Mg24Zn4CrV3O32 (Fmmm) was studied in r2SCAN+U, where its average volume per atom equals 10 Å³/atom.
rhombohedral InNi2SbSn2 (R-3m) was studied in DFT-PBEsol, where its heat of formation equals -0.2 eV atom⁻¹.